Compound	Symmetry	System	Functional	Remark	Static relative permittivity	measured
La6UO12	R-3	+0.5% equibiaxial strain in (0001)	r2SCAN meta-GGA	-	18.0	-
beta-BBO	-	+1% uniaxial strain parallel to [0001]	r2SCAN meta-GGA	-	7.7	unstrained BaB2O4 (R3c): static permittivity 6.7 (single crystal, in the basal plane, low frequency)
Na2SiMoN4	I-4	-	DFT (PBEsol)	-	12.6	-
Y2O2Te	I4/mmm	+1% biaxial strain in the (110) plane	DFT (PBEsol)	-	24.2	-
ordered Mg0.5Cd0.5Se0.5Te0.5	P3m1	-	DFT (PBEsol)	doubtful: the k-mesh, or the interpolation on it, may be too coarse	9.5	-
CsH (cesium hydride)	Pm-3m	+2% equibiaxial strain in (111)	DFT (PBEsol)	-	15.3	-
SiP2O7 (silicon pyrophosphate)	P6_3/m	(0001) biaxial strain, ε_∥ = +2%, ε_⊥ = 0	DFT (PBEsol)	-	6.0	-
ordered Hf0.25Ti1.75N2O	Imm2	-	DFT (PBEsol)	doubtful	29.8	-